Simulation summary

With HSE06 + SOC, we obtain for free carriers (electrons) in Sr9Cu2Zn4O14 (space group C2/m) a Seebeck coefficient α for a doping density of 1e+18/cm³ at 600 K of -530 μV K⁻¹, a Seebeck coefficient α for a doping density of 1e+19/cm³ at 600 K of -333 μV K⁻¹ and a Seebeck coefficient α for a doping density of 1e+20/cm³ at 600 K of -147 μV K⁻¹.

With r2SCAN and r2SCAN+rVV10, we obtain for CsTmZnTe3 (space group Cmcm) a static relative permittivity of 11.3.